Calculated properties

transition-state theory on rev-vdW-DF2//r2SCAN+rVV10 run on clean (0001) surface of ruthenium, reaction [C6H6N]* + RuCpEt(CO)2 → [C6H6N]Ru(C5H5)Et(CO)* + CO (RuCpEt(CO)2 = dicarbonyl(cyclopentadienyl)(ethyl)ruthenium) at a full inhibitor layer of aniline (bound by aniline → C6H6N* + ½ H2; 1.9 per nm²), lateral cell area 1.57 nm², under 10 Pa of gas (remark: not checked against measurements; with estimated vibrations) finished: log10 of the rate constant of the reaction from the adsorbed state in s⁻¹ (250 °C) = -9.4
r2SCAN+rVV10//rev-vdW-DF2 run on Ti(CH3CH(CH3)O)4 adsorbed on Al-terminated Al3Ti(110) precovered with 5.9 CH3 per nm², 1.87 nm² surface supercell (remark: the same calculation in rev-vdW-DF2 missed its lab check on clean surfaces; an adsorbed state may be short-lived; it binds differently on the clean surface) finished: change in adsorption energy from the clean surface (positive if weaker) = 2.69 eV